Simulation summary

Within DFT (r2SCAN), a (2 1 0)-oriented surface of SrOsO3 (#62) is found to have a surface energy of 1.26 J/m².
A (10-10)-oriented surface of CaNi3 (#166) was studied in DFT (r2SCAN), where its surface energy equals 1.52 J/m².